First-principles data

HSE06 on r²SCAN geometries run on In-Ga-Zn oxide (amorphous, 2:1:3 metal atomic ratio), Zn atom (neighbours O at 1.91, 1.97 and 2.00 Å; nearest metal Zn at 2.86 Å; 2.16 Å from the defect) at an O vacancy (charge +1; the missing O was bonded to 1 In, 1 Ga and 2 Zn; nearest metals Ga at 1.8 Å, Zn at 2.2 Å, Zn at 2.3 Å, In at 2.5 Å and Zn at 3.5 Å) (remark: a learned potential made the glass; this form is never the stable one in HSE06) finished: s-orbital spin population in the atom's PAW sphere = 0.006 electrons, p component of the local spin magnetization in the PAW sphere = 0.011 electrons, on-site d spin population (PAW sphere) = 0.006 electrons
rev-vdW-DF2 run on transition state for diffusion of N into the Si-terminated C54-TiSi2(111) surface, axes a < b < c, 1.5 N atoms/nm², between its most stable site up to 2.15 Å deep and that 2.15 to 4.3 Å deep (remark: the clean surface is partly reconstructed) finished: height of N relative to the top atomic plane of the clean surface = -1.91 Å, d_min(N–Si) = 1.77 Å, d_min(N–Ti) = 1.92 Å, partial charge on N from Bader analysis = -1.87 e
DFT-r2SCAN run on an N vacancy near the interface of Si3N4 on the polar faces of GaN, 3.3 Å into the GaN from interface 2, the N face, (000-1), of GaN against Si3N4, at a site bonded to 4 Ga (remark: one site in one model; a metastable level in HSE06; the same calculation in HSE06 missed its lab check) finished: Et − Ev (+3/+2), GaN = 0.09 eV, Et − Ev (+2/+1), GaN = 0.10 eV
r²SCAN+rVV10 run on wurtzite GaN co-doped with Zn (12.5% of cation sites) and Mo (4.17% of cation sites), stress-free, one quasi-random Ga40Zn6Mo2N48 cell, lowest unconstrained path found for polarization reversal in 48 formula units finished: transition-state volume per cation = 23.48 Å³, transition-state c/a ratio = 1.632, computed band gap (at the transition state) = 0.65 eV
r²SCAN+rVV10 run on clean Si(111)-2×2 with adatoms, band of the antisymmetric Si-H stretch of SiH3 bonded to Si (4 modes per cell) at the reacting site after the step Si2H6(g) → SiH3* + SiH3* (at an adatom and the nearest rest atom (bare Si and bare Si)), 1.5 nm² cell (remark: the product may have lower forms) finished: avg. bond length (stretching bonds) = 1.486 Å, Cartesian force constant of the bonded pair projected onto the bond axis = 16.6 eV/Å²
rev-vdW-DF2 run on the reaction NH2* + O* → NH* + OH* on Si-terminated IrSi(011) (axes b < a < c) finished: N-H bond length in the transition state (breaking bond) = 1.30 Å, H-O bond length in the transition state (forming bond) = 1.24 Å, imaginary frequency of the transition state (magnitude, rigid slab) = 1128 cm⁻¹, net atomic Bader charges summed over the adsorbate in the transition state = -1.89 e, zero-point energy contribution to the forward activation barrier = -0.08 eV
HSE06 on r²SCAN+rVV10 geometries run on antipolar orthorhombic (Pbca) Hf0.5Zr0.5O2 with Sn on 6.25% of the cation sites and uncompensated vacancies on 3.12% of the O sites, stress-free, one quasi-random Hf15Zr15Sn2O62 cell (remark: not checked against measurements) finished: energy relative to the polar orthorhombic Pca2_1 phase = -3.6 meV per formula unit
DFT-r2SCAN run on aluminum nitride (AlN) (P6₃mc), substitutional C on the Al site at the (112̄0) prismatic stacking fault, with a shift of 1/2[1-101], charge +1 finished: Bader charge on C at the site closest to the fault plane = 1.23 e, nearest-neighbor distance of C on the site nearest the fault plane = 1.39 Å, Bader charge on C in the bulk-like region far from the fault = 1.00 e, dNN(C) far from the fault = 1.571 Å
DFT-r2SCAN run on In-Ga-Zn oxide (amorphous, 2:1:1 metal atomic ratio), In atom (bonded to 6 O; 3.45 Å from the defect) at an O vacancy holding one H (charge -1; as H on metal; the missing O was bonded to 1 In, 1 Ga and 2 Zn; nearest metals In at 1.8 Å, Zn at 2.0 Å, Zn at 2.3 Å, Ga at 2.7 Å and Ga at 3.5 Å) (remark: not checked against measurements; a learned potential made the glass; it may ionize in a larger cell; metals trap two of the electrons, and in HSE06 such forms are almost never as stable as charge +1; without the cell's charged background, about 0.2 eV higher per unit of positive charge; with the core hole its sign may differ) finished: initial-state contribution to the In 1s binding energy shift from the average over In atoms in the defect-free film = -0.88 eV, initial-state In 1s core-level binding energy shift relative to the same atom in the defect-free structure = -0.14 eV
DFT-HSE06 run on α-BeO, oxygen divacancy, in its lowest form at each charge (remark: not checked against measurements) finished: change in charged-state formation energy at EF = VBM, q = +2, hydrostatic ΔV/V = -1.5% = 65 meV, change in charged-state formation energy at EF = VBM, q = +2, hydrostatic ΔV/V = +1.5% = -77 meV, strain-induced shift in formation energy under -2% in-plane biaxial strain on (001), q = +2, EF = E_VBM = 154 meV, strain-induced shift in formation energy under +2% in-plane biaxial strain on (001), q = +2, EF = E_VBM = -72 meV, formation energy at -1% strain under [100] uniaxial stress relative to the unstrained crystal, charge state +2, energetically most favourable orientation, Fermi level at the valence band maximum = 20 meV, formation energy at +1% strain under [100] uniaxial stress relative to the unstrained crystal, charge state +2, energetically most favourable orientation, Fermi level at the valence band maximum = -11 meV
HISS run on an O vacancy with added H near the interface of amorphous Al2O3 on amorphous InGaZn4O7, 6.4 Å into the amorphous InGaZn4O7 from interface 1 (remark: one site in one model; a lower structure may be missing; the passivant doesn't stay bonded at the defect; includes a wider rearrangement of the stack; not checked against measurements) finished: H binding energy at fixed charge state q = +2 (free-atom reference, positive = bound) = 3.00 eV, dissociation energy for release of a free H atom, EF = E_VBM of a-InGaZn₄O₇ = 5.94 eV, binding energy of H relative to a free H atom (positive if bound), Fermi level at midgap of amorphous InGaZn₄O₇ = 4.24 eV
a collision-limit estimate on ωB97M-V//PBE0-D3(BJ) run on gas-phase reaction SnMe2(OH)2 → SnMe(OH)2 + Me (remark: not checked against measurements) finished: log10 of the upper-bound first-order rate constant (s⁻¹) in the high-pressure limit at 200 °C = -13.1, log10 of the upper-bound first-order rate constant (s⁻¹) in the high-pressure limit at 300 °C = -7.6, log10 of the upper-bound first-order rate constant (s⁻¹) in the high-pressure limit at 400 °C = -3.8
PBEsol on r²SCAN geometries run on WSi2 (I4/mmm), La on W's site, rich limits set by the pure elements or spontaneous vacancies, ignoring other compounds (remark: not checked against measurements; may not be converged with the cell's size) finished: E_sol(La), W-rich, μ_La = E_bulk(La) = 5.79 eV, E_sol(La), Si-rich, μ_La = E_bulk(La) = 4.45 eV
DFT-HSE06 run on N on O's site in a stack of amorphous HfO2 between Ti3AlC(001) electrodes, 1.6 Å from the electrode's outer plane at interface 1, at a site bonded to 1 Al + 2 Hf, 7.2×10¹³ per cm² (remark: one site in one model; run without spin; not checked against measurements) finished: formation energy with the electron reservoir at the electrode Fermi level and N₂ and O₂ molecules as the atomic reservoirs = 2.87 eV
r²SCAN-D4//ωB97X-D3(BJ) run on complex of MoO₂(C₂H₅)F with Zn(C₂H₅)F formed when MoO₂F₂ and Zn(C₂H₅)₂ exchange ligands in the gas phase, singlet (remark: not checked against measurements) finished: relative enthalpy ΔH at 298 K (isolated reactants taken as zero) = -92.1 kJ/mol
HSE06 ΔSCF on r²SCAN+rVV10 geometries run on amorphous Al₂O₃ bearing 7.2 OH groups per square nanometer, C atom (in CH3O3S; bonded to 3 H and S) of reacted MeSO3H (split into CH3O3S (on Al) and H (on O)), coverage 0.90 per nm² (remark: not checked against measurements; one small patch, and a learned potential made the glass; the surface is metastable, as it has a lower form; other products may be lower) finished: C 1s CLS (ref.: C bonded to 3 H and S in MeSO3H gas) = -0.74 eV
r²SCAN+rVV10 run on Cl-adsorbed Mo(110) (θ = 14.3 Cl/nm², initially adsorbate-free surface), 0.84 nm² cell (remark: a rebuilt layer, which a real surface needn't reach) finished: mean QTAIM (Bader) atomic charge of added Cl bonded to 3 Mo = -0.57 e, d_Cl-Mo (avg.), added Cl bound to 3 Mo = 2.514 Å
ωB97M-V//ωB97X-D3(BJ) run on gas-phase dissociative electron attachment e⁻ + Ti(MeCp)F3 → Ti(MeCp)F2⁻ + F (remark: not checked against measurements; a ground state's spin is unsure) finished: thermochemical threshold Eth(0 K) = 4.63 eV
LAK on r²SCAN geometries run on a-InGaZnO₄ obtained at a quenching rate of 270 K ps⁻¹, O atom (bonded to 1 In, 1 Ga and 1 Zn; 2.67 Å from the defect) at interstitial H (charge -1; as H on metal; nearest metals Zn at 1.7 Å, In at 1.9 Å, Ga at 2.9 Å, In at 3.1 Å and Ga at 3.5 Å) (remark: such values missed their lab check; a learned potential made the glass; usually not the lowest form at this charge; includes a lasting rearrangement of the glass; the sign means little, as η is near 1) finished: C_Q(¹⁷O) = -4.52 MHz
transition-state theory on r²SCAN+rVV10 run on bare TiN(100), reaction CH3S* → CH3* + S* at a full inhibitor layer of methanethiol (bound by MeSH → CH3S* + ½ H2; 6.2 per nm²), 1.78 nm² cell (remark: this method missed its lab check on layers' densities and losses) finished: Arrhenius activation energy for the forward reaction (250 °C) = 1.76 eV, log10 of the forward Arrhenius prefactor in s⁻¹ at 250 °C = 12.5, log10 of the forward rate constant in s⁻¹ at 250 °C = -4.5, log10 of the forward rate per site in s⁻¹ at 250 °C, ignoring the reverse reaction = -4.5
DFT-r2SCAN run on near-interface N vacancy in Si₂N₂O/Si(001), 1.4 Å into the amorphous Si2N2O from interface 1, total charge +2, reaction: H in the N vacancy → the vacancy + H on a nearby anion (remark: one path at one site in one model; the products have a lower arrangement; not checked against measurements) finished: energy of the transition state relative to the final state = 0.57 eV, energy change of the reaction (products minus reactants) = 0.89 eV
DFT-HSE06 run on zinc blende Si₀.₅Ge₀.₅, Ge vacancy, an ordered alloy, charge -1, spin 1/2, about Cs symmetry, nucleus: Ge with 4 Si at 2.40 to 2.42 Å, 6.26 Å from the atom with the most spin (remark: a lower, rearranged state exists; the state is in doubt; the ground state is unsure; the isotropic part lacks core polarization) finished: isotropic hyperfine coupling A_iso of the ⁷³Ge nucleus = -3.28 MHz, ⁷³Ge dipolar hyperfine constant T (A∥ = a_iso + 2T) = -0.90 MHz
transition-state theory on rev-vdW-DF2//r²SCAN+rVV10 run on clean W(110) surface, reaction [C5H13O2Si]* + Ru(tmm)(CO)3 → [C5H13O2Si]Ru(tmm)(CO)2* + CO (Ru(tmm)(CO)3 = tricarbonyl(trimethylenemethane)ruthenium) at a full inhibitor layer of trimethoxy(propyl)silane (bound by Si(nPr)(OMe)3 → SiC5H13O2* + CH2O* + ½ H2; 2.0 per nm²), 1.48 nm² cell, gas at 10 Pa (remark: not checked against measurements; an unconfirmed saddle; with estimated vibrations) finished: log10(k/s⁻¹) from the adsorbed state at 250 °C = -5.7
DFT-r2SCAN run on intermetallic NbAl₃ (I4/mmm), fluorine trapped by the niobium vacancy, F next to 2 Al (remark: not checked against measurements) finished: Eb of interstitial F to the vacancy (no ZPE, Eb > 0 for attraction) = 2.38 eV, interstitial F–vacancy binding energy including zero-point energy (positive = attractive) = 2.41 eV